Calculated properties

Calculations on calcium-ferrite-type SnFeNaO₄ with r²SCAN+U yield a bulk modulus K of 133 GPa. Calculations on the titanium tantalum boride TiTaB₄ (space group P6/mmm) with r2SCAN yield a bulk modulus K of 288 GPa. With r2SCAN, we obtain for the yttrium ruthenium boride YRu₃B₂ (space group P6/mmm) a bulk modulus K of 236 GPa. With r2SCAN, we obtain for intermetallic Ti₃Mo₂Tc₃ (space group Immm) a bulk modulus K of 226 GPa. With r²SCAN+rVV10, we obtain for Ta2GaC MAX phase (space group P63/mmc) a bulk modulus K of 216 GPa. Calculations on V₃CSe (space group Cmcm) with r2SCAN yield a bulk modulus K of 103 GPa. With r2SCAN, we obtain for intermetallic Fe₃Ir₁₃ (space group Im-3m) a bulk modulus K of 321 GPa. With r2SCAN, we obtain for the scandium titanium nitride ScTi₄N₄ (space group I4/m) a bulk modulus K of 226 GPa. With r2SCAN, we obtain for the magnesium rhodium antimonide Mg₂Rh₃Sb (space group P-3m1) a bulk modulus K of 155 GPa. Calculations on UFeSi (space group Pnma) with r2SCAN yield a bulk modulus K of 88 GPa. With r²SCAN+rVV10, we obtain for the hafnium vanadium germanide Hf₃V₂Ge₃ (space group P6₃/mcm) a bulk modulus K of 146 GPa. Calculations on the lithium barium arsenide LiBaAs (space group P-6m2) with r²SCAN+rVV10 yield a bulk modulus K of 38 GPa. With r2SCAN, we obtain for the tantalum nickel antimonide TaNi₁₅Sb₄ (space group P4/mmm) a bulk modulus K of 192 GPa. Calculations on FeSb₃C₈N₈H₂₀F₂₄ (space group P1) with r²SCAN+rVV10 yield a bulk modulus K of 20 GPa. With r2SCAN, we obtain for intermetallic ZrAgCd (space group P6₃/mmc) a bulk modulus K of 107 GPa. With r2SCAN, we obtain for the scandium titanium oxide Sc₂Ti₂O₇ (space group C2/m) a bulk modulus K of 147 GPa. With r2SCAN, we obtain for intermetallic LaMgCu₂ (space group P6₃/mmc) a bulk modulus K of 58 GPa. Calculations on GaS2 (space group P-1) with r²SCAN+rVV10 yield a bulk modulus K of 26 GPa. With r²SCAN+rVV10, we obtain for Sc₃SbTe₂ (space group C2/m) a bulk modulus K of 69 GPa. With r2SCAN, we obtain for intermetallic Sm₂Mg₂Zn₁₅ (space group R-3m) a bulk modulus K of 85 GPa. With r2SCAN, we obtain for UPd5Al2 (space group I4/mmm) a bulk modulus K of 149 GPa. Calculations on pyrochlore Ru₂Cd₂O₇ with r2SCAN yield a bulk modulus K of 181 GPa. With r²SCAN+rVV10, we obtain for the barium tin phosphide BaSnP (space group P4/nmm) a bulk modulus K of 40 GPa. Calculations on CaPtSi2 (space group Cmcm) with r2SCAN yield a bulk modulus K of 107 GPa. Calculations on the calcium zinc selenide CaZn₂Se₃ (space group Cc) with r²SCAN+rVV10 yield a bulk modulus K of 48 GPa. With r2SCAN, we obtain for intermetallic Mn₃Pd₇ (space group C2/m) a bulk modulus K of 157 GPa. With r2SCAN, we obtain for pyrochlore Lu2Hf2O7 (space group Fd-3m) a bulk modulus K of 187 GPa. With PBEsol, we obtain for intermetallic Cu₈Sn (space group I4/mmm) a bulk modulus K of 150 GPa. Calculations on the mercury cadmium sulfide HgCd₂S₃ (space group Cc) with r2SCAN yield a bulk modulus K of 60 GPa. Calculations on the thallium magnesium fluoride Tl₂MgF₈ (space group C2/m) with r²SCAN+rVV10 yield a bulk modulus K of 79 GPa. Calculations on the yttrium tin selenide Y₃SnSe₂ (space group C2/m) with r2SCAN yield a bulk modulus K of 69 GPa. Calculations on HfGe₁₅Te₈Se₈ (space group P1) with r2SCAN yield a bulk modulus K of 22 GPa.